Formula  Space group  Case  Theory  Remark  Result  expt.
tetragonal ZrO2(100)  -  16.3 Å film  DFT-HSE06  -  calculated Eg^dir 5.051 eV  ZrO2 (tetragonal, P42/nmc): smallest direct gap 5.87 eV (film, nanostructure, 5 nm layers in Al2O3 nanolaminate, Al2O3 absorption subtracted, optical transmission and reflection)
Ni  Fm-3m  Zn substituting for Ni, 1 in 27  DFT-r2SCAN  -  DOS near EF (about ±0.4 eV) 1.149 states/eV per atom; DOS spin polarization near EF -71.39 %; largest on-site spin moment 0.770 μB  -
Ti6Ni7Ga16  Fm-3m  neutral Ni self-interstitial (Ni_i), 29-atom cell, from the pure elements  MACE-MPA-0 (machine-learned potential)  -  defect formation energy -0.51 eV  -
Mn3Sn  P6_3/mmc  -  RPBE  doubtful  DOS near EF (about ±0.2 eV) 0.814 states/eV per atom; DOS spin polarization near EF 1.78 %  -
RbBSe3  P2_1/c  -  DFT-r2SCAN  -  E_f -0.67 eV atom⁻¹  -
CoFe(001)  Imma  11.9 Å film  DFT-PBEsol  -  WF 5.02 eV  -
GeSc2Se2Te2(100)  Imm2  5.6 Å film  DFT-HSE06  -  VBM depth below vacuum 4.79 eV  -
Mo5Ge3  I4/mcm  -  DFT (LDA)  -  DOS near EF (about ±0.4 eV) 0.619 states/eV per atom  -